First-principles data

formula & symmetry & system & method & remark & electron-wind coefficient K = Z*_wind ρ for current along the jump (negative for a push along the electron flow) [μΩ-cm] \\
\hline
Ag & Fm-3m, #225 & exchange of a solute Pd atom with a neighboring Ag vacancy, hop length 2.9 Å, hop vector (0, 0.5, 0.5) in units of the lattice vectors a, b, c & LAK + a wind-force scattering model & the same calculation in r2SCAN missed its lab check & -83 \\
HfAl & Cmcm & jump of one host Hf atom into a neighboring Hf vacancy, 3.28 Å jump with fractional vector 0.5, 0.17, 0.5 & PBEsol + a wind-force scattering model & the same calculation in r2SCAN missed its lab check; its sign is often wrong in transition metals & 91 \\
W & Im-3m, #229 & single W self-diffusion hop by the vacancy mechanism, hop length 2.74 Å, hop vector (0.5, 0.5, 0.5) in units of the lattice vectors a, b, c & LAK + a wind-force scattering model & the same calculation in r2SCAN missed its lab check; the calculated sign isn't robust; its sign is often wrong in transition metals & 4 \\
Nb & Im-3m, #229 & exchange of a solute Ti atom with a neighboring Nb vacancy, hop length 2.86 Å, hop vector (0.5, 0.5, 0.5) in units of the lattice vectors a, b, c & RPBE + a wind-force scattering model & the same calculation in r2SCAN missed its lab check; its sign is often wrong in transition metals & 67 \\